When FeNi5Pd in Imm2 is calculated with MS-PBEl, the density of states within about 0.2 eV of the Fermi energy is 0.963 states/eV per atom, the spin polarization near the Fermi level is -67.23 % and the largest local magnetic moment (spin contribution) is 3.002 μ_B.
When Ga4C2SSe in I-4 is calculated with M06-SX, the theoretical band-gap energy is 2.35 eV.
We ran rVV10 on C10H8N2S in P-1, #2 (at 4.5 gigapascals) and found that its minimum optical phonon frequency ω_min at the Γ point (imaginary modes negative) is 80.92 cm^-1.
We ran PET-OMat-S (machine-learned potential) on Co4NiAl5 in P4/mmm and found that its elastic stiffness constant C44 is 134.8 GPa, its ν_VRH is 0.290, its v_L (polycrystal) is 6.799 km s⁻¹, its polycrystalline transverse sound velocity is 3.697 km s⁻¹ and its Debye temperature (elastic) is 541.0 K.
We ran DFT (r2SCAN) on GaIn2La3 in P-3m1, #164 (+1.6% biaxial (11-20) strain at constant perpendicular cell length) and found that its theoretical band-gap energy is 0.00 eV.
When Ru3W in Imm2, #44 is calculated with SCAN, the theoretical band-gap energy is 0.00 eV.
When Ag3Pt4W in I4/mmm, #139 is calculated with DFT (PBEsol), the elastic stiffness constant C33 is 265.2 GPa, the elastic stiffness constant C44 is 90.34 GPa, the ν_VRH is 0.339, the v_L (polycrystal) is 4.217 km s⁻¹, the polycrystalline transverse sound velocity is 2.084 km s⁻¹ and the Debye temperature (elastic) is 278.6 K.
We ran DFT (LDA) on XeC2O4F2 in C2/m, #12 and found that its electron effective mass m* is 2.35 m_0.
We ran TPSS on ZrGe2O6 in P-31m and found that its heat of formation is -2.28 eV per atom.
When IrZr in Pmma, #51 is calculated with DFT (r2SCAN), the density of states within about 0.4 eV of the Fermi energy is 0.625 states/eV per atom.
When SnGa3Ag2Zr2 in Fmmm, #69 is calculated with vdW-DF-cx, the density of states within about 0.2 eV of the Fermi energy is 0.386 states/eV per atom.
When BiLa2Te in Cmme, #67 (+1.5% isotropic strain within the (001) plane) is calculated with BEEF-vdW, the density of states within about 0.4 eV of the Fermi energy is 0.761 states/eV per atom.
When TaSn2ScO6 in Fm-3m, #225 is calculated with DFT (PBEsol), the theoretical lowest direct band-gap energy E_dir is 1.775 eV.
We ran DFT (PBEsol) on Ni2Pt3Fe in P1, #1 (Cm site ordering) and found that its average volume per atom is 13.1 Å³/atom.
We ran B3LYP on ZnMgPbSe3 in P3m1, #156 (using the PbCdZnSe3 cell parameters) and found that its theoretical lowest direct band-gap energy E_dir is 2.543 eV.
We ran DFT (PBEsol) on MnAl2Mg2S6 in C2/m, #12 and found that its average volume per atom is 17.6 Å³/atom.